Ti-substituted Pca2₁ ZrO2, 6.25% of cation sites, (111) film, -3% biaxial strain, one Zr30Ti2O64 SQS by r²SCAN+rVV10 → Bader charge of Ti (average) 2.35 e, Bader charge of Zr (average) 2.68 e, Bader charge of O (average) -1.33 e